Simulation summary

r²SCAN+rVV10 gives the (103) facet of tetragonal Cu$_{2}$MgSnTe$_{4}$ [I$\bar{4}$] (Cu-terminated, with Te and Mg beneath) a workfunction of 5.20 eV. DFT-r2SCAN predicts that the (10$\bar{1}$1) facet of MAX-phase Ti$_{2}$AlN (N-terminated, with Al beneath) has a workfunction of 4.39 eV. DFT-r2SCAN predicts that the (0001) facet of NiAs-type RhBi (terminated by a half layer of Rh, with Bi beneath) has a workfunction of 3.90 eV. DFT-r2SCAN predicts that the (110) facet of cubic Ti$_{3}$TaN [Pm$\bar{3}$m] (terminated by a half layer of Ti, with TiTaN beneath) has a workfunction of 3.13 eV. DFT-r2SCAN predicts that the (101) facet of tetragonal DyZn$_{12}$ [I4/mmm] (Zn-terminated, with DyZn$_{4}$ beneath) has a workfunction of 4.07 eV. DFT-r2SCAN predicts that the (010) facet of orthorhombic Ni$_{3}$Sb [Pmmn] (NiSb-terminated, with 2 Ni beneath) has a workfunction of 4.49 eV. DFT-r2SCAN gives the (10-14) surface of Ag4InP10 [R3m] (ending in 3 P over In) a workfunction of 5.26 eV. DFT-r2SCAN gives the (110) facet of tetragonal Gd$_{5}$Au$_{2}$Sb [I4/mcm] (terminated by 2 Gd, with Au beneath) a workfunction of 3.07 eV. DFT-r2SCAN gives the (10$\bar{1}$1) facet of hexagonal TiMo$_{2}$AlC$_{2}$ [P6$_{3}$/mmc] (Mo-terminated, with C, Al (out of AlC), Mo, Ti, Mo, C (out of AlC) and C beneath) a workfunction of 3.79 eV. DFT-r2SCAN predicts that the (0001) facet of rhombohedral Er$_{2}$Rh$_{3}$Si [R$\bar{3}$m] (Er-terminated, with 3 Rh beneath) has a workfunction of 2.55 eV. DFT-r2SCAN gives the (011) facet of orthorhombic CaLaPdZn [Amm2] (terminated by a half layer of Ca, with La beneath) a workfunction of 2.75 eV. DFT-r2SCAN gives the (101) surface of terbium palladium silicide (TbPd2Si2) [I4/mmm] (outermost layer a half-occupied layer of Tb, subsurface Pd) a workfunction of 3.44 eV. DFT-r2SCAN predicts that the (011) facet of orthorhombic RhZn$_{5}$ [Immm] (terminated by a half layer of Zn, with Zn and Rh beneath) has a workfunction of 4.19 eV. DFT-r2SCAN predicts that the (100) surface of Ti2MoSn [P4/mmm] (ending in half a plane of MoSn over 2 Ti) has a workfunction of 4.02 eV. DFT-r2SCAN predicts that the (101) facet of tetragonal MgIn$_{2}$Sn [P4mm] (In-terminated, with In and Mg beneath) has a workfunction of 3.89 eV. DFT-r2SCAN predicts that the (100) surface of C15 CaPd2 [Fd-3m] (ending in 2 Pd over Ca) has a workfunction of 4.11 eV. DFT-r2SCAN gives the (10$\bar{1}$0) facet of hexagonal NdAuIn [P$\bar{6}$2m] (terminated by a half layer of NdAuIn, with In beneath) a workfunction of 3.83 eV. DFT-r2SCAN gives the (210) facet of cubic MgHf$_{3}$N$_{4}$ [Pm$\bar{3}$m] (MgHfN$_{2}$-terminated, with Hf$_{2}$N$_{2}$ beneath) a workfunction of 2.52 eV. DFT-r2SCAN predicts that the (130) surface of Ti3WIr2 [Cmmm] (ending in WIr2 over 3 Ti) has a workfunction of 4.33 eV. DFT-r2SCAN gives the (101) facet of tetragonal Y$_{5}$Mg$_{4}$Pd [P4/mmm] (YMg-terminated, with YMg and YPd beneath) a workfunction of 3.17 eV. DFT-r2SCAN gives the (010) surface of LaMg2Ni2 [C2/m] (ending in LaMg2Ni2 over LaMg2Ni2) a workfunction of 3.39 eV. DFT-r2SCAN predicts that the (001) facet of orthorhombic WMoFeB$_{2}$ [Imm2] (W-terminated, with Mo beneath) has a workfunction of 4.86 eV. DFT-r2SCAN gives the (110) surface of NiZnSb [F-43m] (ending in NiZnSb over NiZnSb) a workfunction of 4.69 eV. DFT-r2SCAN gives the (110) facet of tetragonal CaMg$_{4}$Sn$_{2}$ [P4$_{2}$/mnm] (terminated by 2 Mg, with Sn beneath) a workfunction of 3.39 eV.